First-principles data

## P–Ge pair (neutral atoms, isolated), lowest electronic state found, classical scattering, repulsive part of the potential, vs. center-of-mass energy
scalar-relativistic MP2 results
remark: not checked against measurements
σ$_m$ at 100 eV: 3.25 Å²
σ$_m$ at 300 eV: 1.89 Å²
σ$_m$ at 1000 eV: 0.975 Å²
σ$_m$ at 3000 eV: 0.456 Å²

## an isolated pair of neutral B and Se atoms, lowest electronic state found, classical scattering by the repulsive part of the potential, by centre-of-mass energy
scalar-relativistic r2SCAN results
remark: not checked against measurements
σ$_m$ at 100 eV: 2.23 Å²
σ$_m$ at 300 eV: 1.19 Å²
σ$_m$ at 1000 eV: 0.533 Å²
σ$_m$ at 3000 eV: 0.213 Å²

## O–Lu pair (neutral atoms, isolated), lowest electronic state found, classical scattering, repulsive part of the potential, vs. center-of-mass energy
scalar-relativistic ωB97M-V results
remark: not checked against measurements
σ$_m$ at 100 eV: 2.68 Å²
σ$_m$ at 300 eV: 1.69 Å²
σ$_m$ at 1000 eV: 0.894 Å²
σ$_m$ at 3000 eV: 0.435 Å²

## He–As pair (neutral atoms, isolated), lowest electronic state found, classical scattering, repulsive part of the potential, vs. center-of-mass energy
scalar-relativistic Hartree-Fock results
remark: not checked against measurements
σ$_m$ at 100 eV: 1.39 Å²
σ$_m$ at 300 eV: 0.664 Å²
σ$_m$ at 1000 eV: 0.247 Å²
σ$_m$ at 3000 eV: 0.0892 Å²

## Na–Rh pair (neutral atoms, isolated), lowest electronic state found, classical scattering, repulsive part of the potential, vs. center-of-mass energy
scalar-relativistic r2SCAN results
remark: not checked against measurements
σ$_m$ at 100 eV: 3.35 Å²
σ$_m$ at 300 eV: 1.98 Å²
σ$_m$ at 1000 eV: 0.983 Å²
σ$_m$ at 3000 eV: 0.466 Å²

## N–S pair (neutral atoms, isolated), lowest electronic state found, classical scattering, repulsive part of the potential, vs. center-of-mass energy
scalar-relativistic PBE0 results
remark: not checked against measurements
σ$_m$ at 100 eV: 2.00 Å²
σ$_m$ at 300 eV: 1.09 Å²
σ$_m$ at 1000 eV: 0.446 Å²
σ$_m$ at 3000 eV: 0.174 Å²

## F–Mo pair (neutral atoms, isolated), lowest electronic state found, classical scattering, repulsive part of the potential, vs. center-of-mass energy
scalar-relativistic PBE0 results
remark: not checked against measurements
σ$_m$ at 100 eV: 2.68 Å²
σ$_m$ at 300 eV: 1.63 Å²
σ$_m$ at 1000 eV: 0.850 Å²
σ$_m$ at 3000 eV: 0.388 Å²

## Si–Co pair (neutral atoms, isolated), lowest electronic state found, classical scattering, repulsive part of the potential, vs. center-of-mass energy
scalar-relativistic r2SCAN results
remark: not checked against measurements
σ$_m$ at 100 eV: 2.81 Å²
σ$_m$ at 300 eV: 1.72 Å²
σ$_m$ at 1000 eV: 0.849 Å²
σ$_m$ at 3000 eV: 0.391 Å²

## an isolated pair of neutral Y and Ir atoms, lowest electronic state found, classical scattering by the repulsive part of the potential, by centre-of-mass energy
scalar-relativistic MP2 results
remark: not checked against measurements; less sure, as one determinant describes the pair poorly; far from CCSD(T), as second order isn't enough
σ$_m$ at 1000 eV: 1.93 Å²

## an isolated pair of neutral Fe and Xe atoms, lowest electronic state found, classical scattering by the repulsive part of the potential, by centre-of-mass energy
scalar-relativistic Hartree-Fock results
remark: not checked against measurements
σ$_m$ at 100 eV: 4.70 Å²
σ$_m$ at 300 eV: 2.87 Å²
σ$_m$ at 1000 eV: 1.53 Å²
σ$_m$ at 3000 eV: 0.801 Å²

## F–Kr pair (neutral atoms, isolated), lowest electronic state found, classical scattering, repulsive part of the potential, vs. center-of-mass energy
scalar-relativistic PBE0 results
remark: not checked against measurements
σ$_m$ at 100 eV: 2.71 Å²
σ$_m$ at 300 eV: 1.64 Å²
σ$_m$ at 1000 eV: 0.794 Å²
σ$_m$ at 3000 eV: 0.355 Å²

## H–B pair (neutral atoms, isolated), lowest electronic state found, classical scattering, repulsive part of the potential, vs. center-of-mass energy
scalar-relativistic Hartree-Fock results
remark: not checked against measurements
σ$_m$ at 100 eV: 0.359 Å²
σ$_m$ at 300 eV: 0.109 Å²
σ$_m$ at 1000 eV: 0.0223 Å²

## Al–Fe pair (neutral atoms, isolated), lowest electronic state found, classical scattering, repulsive part of the potential, vs. center-of-mass energy
scalar-relativistic CCSD(T) results
remark: not checked against measurements; less sure, as one determinant describes the pair poorly
σ$_m$ at 100 eV: 2.88 Å²
σ$_m$ at 300 eV: 1.71 Å²
σ$_m$ at 1000 eV: 0.799 Å²
σ$_m$ at 3000 eV: 0.364 Å²

## Cd–In pair (neutral atoms, isolated), lowest electronic state found, classical scattering, repulsive part of the potential, vs. center-of-mass energy
scalar-relativistic r2SCAN results
remark: not checked against measurements
σ$_m$ at 100 eV: 5.43 Å²
σ$_m$ at 300 eV: 3.54 Å²
σ$_m$ at 1000 eV: 1.97 Å²
σ$_m$ at 3000 eV: 1.08 Å²

## an isolated pair of neutral Cd and Cs atoms, lowest electronic state found, classical scattering by the repulsive part of the potential, by centre-of-mass energy
scalar-relativistic MP2 results
remark: not checked against measurements
σ$_m$ at 100 eV: 5.73 Å²
σ$_m$ at 300 eV: 3.67 Å²
σ$_m$ at 1000 eV: 2.10 Å²
σ$_m$ at 3000 eV: 1.12 Å²

## an isolated pair of neutral As and Zr atoms, lowest electronic state found, classical scattering by the repulsive part of the potential, by centre-of-mass energy
scalar-relativistic Hartree-Fock results
remark: not checked against measurements
σ$_m$ at 100 eV: 4.62 Å²
σ$_m$ at 300 eV: 2.81 Å²
σ$_m$ at 1000 eV: 1.48 Å²
σ$_m$ at 3000 eV: 0.791 Å²

## B–As pair (neutral atoms, isolated), lowest electronic state found, classical scattering, repulsive part of the potential, vs. center-of-mass energy
scalar-relativistic r2SCAN results
remark: not checked against measurements
σ$_m$ at 100 eV: 2.11 Å²
σ$_m$ at 300 eV: 1.13 Å²
σ$_m$ at 1000 eV: 0.516 Å²
σ$_m$ at 3000 eV: 0.206 Å²

## Re–Pb pair (neutral atoms, isolated), lowest electronic state found, classical scattering, repulsive part of the potential, vs. center-of-mass energy
scalar-relativistic Hartree-Fock results
remark: not checked against measurements
σ$_m$ at 100 eV: 6.23 Å²
σ$_m$ at 300 eV: 3.99 Å²
σ$_m$ at 1000 eV: 2.33 Å²
σ$_m$ at 3000 eV: 1.35 Å²

## an isolated pair of neutral Be atoms, lowest electronic state found, classical scattering by the repulsive part of the potential, by centre-of-mass energy
scalar-relativistic Hartree-Fock results
remark: not checked against measurements
σ$_m$ at 100 eV: 0.824 Å²
σ$_m$ at 300 eV: 0.329 Å²
σ$_m$ at 1000 eV: 0.0945 Å²
σ$_m$ at 3000 eV: 0.0229 Å²

## F–Ar pair (neutral atoms, isolated), lowest electronic state found, classical scattering, repulsive part of the potential, vs. center-of-mass energy
scalar-relativistic CCSD(T) results
remark: not checked against measurements
σ$_m$ at 100 eV: 2.17 Å²
σ$_m$ at 300 eV: 1.26 Å²
σ$_m$ at 1000 eV: 0.576 Å²
σ$_m$ at 3000 eV: 0.228 Å²

## Li–Be pair (neutral atoms, isolated), lowest electronic state found, classical scattering, repulsive part of the potential, vs. center-of-mass energy
scalar-relativistic Hartree-Fock results
remark: not checked against measurements
σ$_m$ at 100 eV: 0.689 Å²
σ$_m$ at 300 eV: 0.270 Å²
σ$_m$ at 1000 eV: 0.0694 Å²

## an isolated pair of neutral N and Br atoms, lowest electronic state found, classical scattering by the repulsive part of the potential, by centre-of-mass energy
scalar-relativistic r2SCAN results
remark: not checked against measurements
σ$_m$ at 100 eV: 2.52 Å²
σ$_m$ at 300 eV: 1.47 Å²
σ$_m$ at 1000 eV: 0.669 Å²
σ$_m$ at 3000 eV: 0.292 Å²

## Ru–Cs pair (neutral atoms, isolated), lowest electronic state found, classical scattering, repulsive part of the potential, vs. center-of-mass energy
scalar-relativistic r2SCAN results
remark: not checked against measurements
σ$_m$ at 100 eV: 5.38 Å²
σ$_m$ at 300 eV: 3.53 Å²
σ$_m$ at 1000 eV: 1.98 Å²
σ$_m$ at 3000 eV: 1.08 Å²

## Cr–Tl pair (neutral atoms, isolated), lowest electronic state found, classical scattering, repulsive part of the potential, vs. center-of-mass energy
scalar-relativistic PBE0 results
remark: not checked against measurements
σ$_m$ at 100 eV: 4.83 Å²
σ$_m$ at 300 eV: 2.95 Å²
σ$_m$ at 1000 eV: 1.62 Å²
σ$_m$ at 3000 eV: 0.886 Å²

## an isolated pair of neutral Mg and Zn atoms, lowest electronic state found, classical scattering by the repulsive part of the potential, by centre-of-mass energy
scalar-relativistic PBE0 results
remark: not checked against measurements
σ$_m$ at 100 eV: 2.90 Å²
σ$_m$ at 300 eV: 1.71 Å²
σ$_m$ at 1000 eV: 0.821 Å²
σ$_m$ at 3000 eV: 0.376 Å²

## Rb–Lu pair (neutral atoms, isolated), lowest electronic state found, classical scattering, repulsive part of the potential, vs. center-of-mass energy
scalar-relativistic r2SCAN results
remark: not checked against measurements
σ$_m$ at 100 eV: 5.12 Å²
σ$_m$ at 300 eV: 3.19 Å²
σ$_m$ at 1000 eV: 1.78 Å²
σ$_m$ at 3000 eV: 0.989 Å²

## Br–Sn pair (neutral atoms, isolated), lowest electronic state found, classical scattering, repulsive part of the potential, vs. center-of-mass energy
scalar-relativistic Hartree-Fock results
remark: not checked against measurements
σ$_m$ at 100 eV: 5.05 Å²
σ$_m$ at 300 eV: 3.15 Å²
σ$_m$ at 1000 eV: 1.76 Å²
σ$_m$ at 3000 eV: 0.914 Å²

## an isolated pair of neutral Be and Ca atoms, lowest electronic state found, classical scattering by the repulsive part of the potential, by centre-of-mass energy
scalar-relativistic Hartree-Fock results
remark: not checked against measurements
σ$_m$ at 100 eV: 2.00 Å²
σ$_m$ at 300 eV: 0.938 Å²
σ$_m$ at 1000 eV: 0.357 Å²
σ$_m$ at 3000 eV: 0.128 Å²

## an isolated pair of neutral He and Hf atoms, lowest electronic state found, classical scattering by the repulsive part of the potential, by centre-of-mass energy
scalar-relativistic ωB97M-V results
remark: not checked against measurements
σ$_m$ at 100 eV: 1.73 Å²
σ$_m$ at 300 eV: 0.889 Å²
σ$_m$ at 1000 eV: 0.381 Å²
σ$_m$ at 3000 eV: 0.154 Å²

## single gas-phase pair of neutral As atoms, lowest electronic state found, classical scattering, repulsive part of the potential, vs. center-of-mass energy
scalar-relativistic PBE0 results
remark: not checked against measurements
σ$_m$ at 100 eV: 3.92 Å²
σ$_m$ at 300 eV: 2.44 Å²
σ$_m$ at 1000 eV: 1.37 Å²
σ$_m$ at 3000 eV: 0.709 Å²

## an isolated pair of neutral Cl and Sn atoms, lowest electronic state found, classical scattering by the repulsive part of the potential, by centre-of-mass energy
scalar-relativistic r2SCAN results
remark: not checked against measurements
σ$_m$ at 100 eV: 4.33 Å²
σ$_m$ at 300 eV: 2.57 Å²
σ$_m$ at 1000 eV: 1.35 Å²
σ$_m$ at 3000 eV: 0.653 Å²

## an isolated pair of neutral C and Ca atoms, lowest electronic state found, classical scattering by the repulsive part of the potential, by centre-of-mass energy
scalar-relativistic PBE0 results
remark: not checked against measurements
σ$_m$ at 100 eV: 1.96 Å²
σ$_m$ at 300 eV: 1.11 Å²
σ$_m$ at 1000 eV: 0.461 Å²
σ$_m$ at 3000 eV: 0.179 Å²